DFT results

- an O vacancy near the interface of amorphous SiO2 on amorphous InGaZnO4, 0.1 Å into the amorphous SiO2 from interface 2, at a site bonded to 2 In + 1 Si: HSE06 (remark: one site in one model; a nearby site is lower; a lower state of another sort isn't counted; this method missed its lab check; includes rebonding) ΔQ (+2/0) 21.3 amu^½ Å
- Cu2O(100) surface bearing 5.6 bridging OH groups per nm², representing the native oxide of copper, reaction O-H* + Ru(tmm)(CO)3 → O-Ru(CO)3(tmm·H)* (Ru(tmm)(CO)3 = tricarbonyl(trimethylenemethane)ruthenium) at a full inhibitor layer of bis(dimethylamino)dimethylsilane (bound by SiMe2(NMe2)2 + H* → SiC4H12N* + C2H7N; 1.4 per nm²), less one molecule per cell,, 1.43 nm² supercell, gas pressure 10 Pa: transition-state theory on optB88-vdW//r2SCAN+rVV10 (remark: not checked against measurements; the product can fall back, so it assumes a further step that takes 1 s; with estimated vibrations) log10 of the net turnover frequency in s⁻¹ at 150 °C, neglecting competing reactions -7.7, log10 of the net turnover frequency in s⁻¹ at 250 °C, neglecting competing reactions -8.9, log10 of the net turnover frequency in s⁻¹ at 350 °C, neglecting competing reactions -9.6
- am-In2O3, O atom (of a hydroxyl; neighbours In at 2.19 Å (which has 5 O), In at 2.25 Å (5 O), In at 2.54 Å (6 O); H at 0.978 Å; 0.98 Å from the defect) at interstitial H (charge +1; as a hydroxyl; nearest metals In at 2.6 Å, In at 2.6 Å, In at 2.6 Å, In at 3.1 Å and In at 3.5 Å): LAK ΔSCF on r2SCAN geometries (remark: a learned potential made the glass; without the cell's charged background, about 0.2 eV higher per unit of positive charge) oxygen 1s core-level binding energy minus its mean value in the film without defects 1.92 eV
- gas-phase dissociative ionization e⁻ + Hguan → CH3CHNHC(N(CH3)2)NCH(CH3)2⁺ + CH3 + 2 e⁻, parent molecule: N,N'-diisopropyl-N'',N''-dimethylguanidine: PBE0-D3(BJ)//ωB97X-D3(BJ) Eth (thermochemical, 0 K) 8.89 eV
- wurtzite AlN with 16.7% La on the cation sublattice, the La atoms occupying only every other basal plane, stress-free conditions, Al40La8N48 computational cell, concerted polarization reversal of the whole cell via the layered hexagonal geometry: LDA (remark: not checked against measurements) transition-state energy for polarization switching, relative to the initial polar state 275.1 meV per formula unit, energy offset of the reversed-polarization state from the starting state, without dopant migration 0.0 meV per formula unit, ½ΔP on switching, c-axis component 122.9 μC/cm2
- gas-phase ion-pair formation e⁻ + InEt2(hmds) → InEt(hmds)⁺ + C2H5⁻ + e⁻, hmds: bis(trimethylsilyl)amido: ωB97M-V//ωB97X-D3(BJ) (remark: not checked against measurements) Eth (thermochemical, 0 K) 8.36 eV
- a shorted capacitor of polar (Pca21) Hf0.5Zr0.5O2 (001) on W(110) and under Mo(110), 8 cation planes thick, ordered alloy, bcc W and bcc Mo strained to fit the film, abrupt single-domain model, polarization counted from cubic fluorite, polarized away from the top interface, planes counted from the interface that the polarization points away from: r2SCAN+rVV10 (remark: not checked against measurements) DOS(EF) of cation plane 1 0.093 per eV per cation, DOS(EF) of cation plane 2 0.0051 per eV per cation, DOS(EF) of cation plane 3 0.00026 per eV per cation, DOS(EF) of cation plane 4 2e-05 per eV per cation, DOS(EF) of cation plane 5 4.4e-05 per eV per cation, DOS(EF) of cation plane 6 0.00056 per eV per cation
- the gas-phase reaction [AlHCl2]2 → 2 AlHCl2: PBE0-D3(BJ) (remark: not checked against measurements) dissociation enthalpy (T = 298 K) 129.1 kJ mol⁻¹, reaction entropy ΔSr (298 K, 1 bar) 172 J/(mol K)
- AuAl (P21/m), Au interstitial (Au_i), angle between the a and c axes of 92°: RPBE + transition-state theory with r2SCAN vibrations (remark: the same calculation in r2SCAN missed its lab check on diffusion in compounds) base-10 logarithm of the b-axis defect diffusivity in cm²/s at 300 °C -6.2
- bare Ru(0001) surface versus a methylated amorphous SiO2 surface used to model SiOCH, with 2.8 Si-CH3 and 1.4 OH per nm², initial uptake of (1-ethyl-1,4-cyclohexadiene)(ethylbenzene)ruthenium after the inhibitor (dimethylamino)trimethylsilane (100 Pa; a full layer wherever it stays), 10 Pa precursor partial pressure: transition-state theory on optB88-vdW//r2SCAN+rVV10 (no better than guessing on published processes) (remark: r2SCAN+rVV10 missed its lab check on sticking probabilities; first steps on ideal surfaces, not a film's selectivity; one patch of a glass that a learned potential made; the limits are for a further step that takes 1 s or no time; the slab may have a lower form; this approach missed its lab check on selectivity; uptake on Ru(0001) is rough; uptake on SiOCH may be too low) lower limit of log10 of the uptake-rate ratio Ru(0001)/SiOCH at 350 °C -5.0, upper limit of log10(R_Ru(0001)/R_SiOCH) for uptake at 350 °C -2.1
- InGaZnO4 in a low-density amorphous state at 5.24 g/cm³, In atom (neighbours O at 2.04, 2.09, 2.10 and 2.10 Å; nearest metal Zn at 3.21 Å; 4.87 Å from the defect) at an O vacancy (charge +1; the missing O was bonded to 1 Ga and 2 Zn; nearest metals Ga at 1.9 Å, Zn at 2.3 Å, Zn at 2.3 Å, Zn at 3.1 Å and In at 3.7 Å): HSE06 on r2SCAN geometries (remark: a learned potential made the glass; this form is never the stable one in HSE06) integrated s spin density within the atom's PAW sphere 0.001 electrons, p-projected spin density integrated over the atomic PAW sphere 0.000 electrons, l = 2 spin population in the atom's PAW augmentation sphere 0.000 electrons
- amorphous ternary oxide containing indium and gallium in a mole ratio of 1 to 2, O vacancy (charge +1; the missing O was bonded to 3 Ga; nearest metals Ga at 1.6 Å, Ga at 1.9 Å, Ga at 2.2 Å, In at 3.2 Å and Ga at 3.7 Å): HSE06 on r2SCAN geometries (remark: not checked against measurements; a learned potential made the glass; this form is never the stable one in HSE06) In, Ga and H hyperfine-induced ESR width (SD of the full spectrum about its centre) 69.4 mT, RMS field spread σB of the whole In, Ga and H EPR hyperfine pattern about its center of gravity (largest single-nucleus contribution excluded) 33.0 mT, normalized participation ratio of the spin density (~180-atom cell) 0.039
- Ru(0001), with a quarter layer of O in hcp hollows (2×2), C atom (bonded to 3 H and N; one of 2 alike) of intact adsorbed SiH3(NMe2), coverage 0.99 per nm²: RPBE ΔSCF on r2SCAN+rVV10 geometries (remark: its lab check passed, but had no case like this; at best metastable, as a reacted form is lower) binding energy of the C 1s photoemission line (zero at the Fermi level, calibrated using one measured line) 285.36 eV
- third transition state in the aqueous cleavage of the Si-Ge bond of Si(GeH3)F2-GeH3 (a cluster model of SiGe) by water, 3 further explicit waters, in pure water, associative path; at this point: 2 H transfers: B3LYP-D4/C-PCM Si(central)–Ge(leaving) bond length 4.298 Å, absolute value of the imaginary frequency 720 cm^-1
- dissociative ionization of gaseous Co(CO)2(NO)(NH3) to Co(CO)2(NH3)⁺ + NO + 2e⁻ by electron impact: r2SCAN-D4//ωB97X-D3(BJ) (remark: not checked against measurements) Eth (thermochemical, 0 K) 8.92 eV
- the reaction Ti(CH3)Cl3* → Ti(CH2)Cl3* + H* on Si-terminated C54-TiSi2(111): harmonic transition-state theory on r2SCAN+rVV10//rev-vdW-DF2 (remark: the same calculation in rev-vdW-DF2 missed its lab check on barriers) log10 of the forward rate coefficient in s⁻¹ at 200 °C 4.0, log10 of the forward rate coefficient in s⁻¹ at 300 °C 5.5, log10 of the forward rate coefficient in s⁻¹ at 400 °C 6.6, common logarithm of the rate constant of the back reaction in s⁻¹ per site, at 300 °C and unit coverages 5.4, base-10 logarithm of the reactive sticking coefficient at 300 °C -3.6